Cd15Zn16AlPTe31 (space group P1), (01-1) surface
functional: r2SCAN meta-GGA
surface energy: 0.29 J/m²

TaN (space group Pm-3m)
functional: r2SCAN meta-GGA
energy of formation: -0.83 eV per atom
measured: TaN (phase not stated): formation enthalpy = -58.2 kcal/mol (298 K)

LaNi4Ru (space group Cmmm)
functional: r2SCAN meta-GGA
largest atomic moment: 1.12 μB
magnetisation: 0.41 T
size of the spin polarisation at Fermi level: 41 %
lead of parallel spins over the best other order: 26 meV per magnetic atom

tetragonal Hg₂GeSiAs₄ (space group I4̄)
functional: r2SCAN+rVV10
density: 6.81 g/cm³
energy above competing phases: 43 meV/atom
cohesive energy: 2.84 eV/atom

tetragonal Pt₂Co (space group I4/mmm), (102) slab
functional: r2SCAN meta-GGA
work function: 5.10 eV

CuIn3Se5 (space group P21), neutral Cu vacancy
functional: r2SCAN+rVV10
change of the net moment by a vacancy: 0.00 μB

NbAlB (space group Cmcm), (010) surface, slab: large
functional: RPBE
adsorption energy of H by RPBE: -0.49 eV
adsorption energy of N by RPBE: -1.34 eV
adsorption energy of H less that of N by RPBE: 0.85 eV

triclinic Na₃Ge₃TaSi₂O₁₄ (space group P1)
functional: r2SCAN meta-GGA
bulk modulus: 85 GPa